## SiO2(0001) (α-quartz, 9.7 geminal silanols/nm²), O atom (bonded to O and Si of the surface) of reacted atomic O (turned into HO2 (with OH from the slab, on Si)), coverage = 0.70/nm2
HSE06 ΔSCF on r2SCAN+rVV10 geometries results
remark: its lab check passed, but had no case like this; other products may be lower; less sure, as electrons probably drifted into a level that the hole pulls down
O 1s binding energy (referenced to the vacuum level of the adsorbate-free surface, calibrated to one measured line): 539.28 eV
O 1s BE shift from the substrate signal: 1.30 eV